Simulation summary

compound	system	method	remark	min. d(H–Hf), adsorbate H to surface Hf [Å]	F-H(ads)···O hydrogen bond length (shortest, H···O) [Å]	maximum change in F–H bond length upon adsorption [Å]
HF adsorbed on aminated monoclinic HfO2(001), with 3.8 bridging NH2 and 3.8 bridging OH per nm²	coverage 0.95 per nm², intact	r2SCAN+rVV10	the surface is metastable, as it has a lower form; at best metastable, as a reacted form is lower in r2SCAN+rVV10	2.75	1.56	0.046